{"compound": "Mg2Rh3In", "space_group": "Cmmm", "method": "HSE12s", "N(E) within ~0.2 eV of E_F [states/eV per atom]": 0.313, "G_Hill [GPa]": 79.06, "Young's modulus (Voigt–Reuss–Hill average) [GPa]": 201.0, "Hill-averaged Poisson ratio": 0.271, "polycrystalline longitudinal sound velocity [km s⁻¹]": 5.399, "transverse wave speed c_T in a polycrystalline solid [km s⁻¹]": 3.025}
{"compound": "Zn2Pb3S3Se2", "space_group": "R-3m", "method": "DFT-r2SCAN", "hole effective mass (harmonic mean over directions) [m_0]": 0.240}
{"compound": "α-quartz silica", "system": "+6.75% shear deformation between [1-100] and [0001]", "method": "DFT-HSE06", "average nearest-neighbour interatomic distance [Å]": 1.606, "shortest O–X distance (X in the first shell) [Å]": 1.597, "longest O–neighbour distance in the first coordination sphere [Å]": 1.618}
{"compound": "TaWS3Te", "space_group": "P3m1, #156", "system": "uniaxial [1-100] strain of +2%", "method": "AM05", "N(E) within ~0.2 eV of E_F [states/eV per atom]": 0.437}
{"compound": "ScZr3O", "space_group": "Pm-3m, #221", "method": "DFT (LDA)", "N(E) within ~0.2 eV of E_F [states/eV per atom]": 0.949}
{"compound": "Ti6N", "space_group": "P-31m, #162", "system": "+1% biaxial strain parallel to (0001)", "method": "DFT-HSE06", "mean atomic volume [Å³/atom]": 15.4}
{"compound": "chalcopyrite zinc silicon arsenide", "system": "pressurized to 6 GPa", "method": "GW (G0W0 from r2SCAN)", "calculated VBM–CBM gap [eV]": 1.55, "experiment": "ZnSiAs2 (chalcopyrite, I-42d) at ambient pressure: band gap = 1.7 eV (300 K, direct)"}
{"compound": "AgNi3Al4", "space_group": "Cmmm, #65", "method": "DFT-PBEsol", "ΔH_f [eV per atom]": -0.51}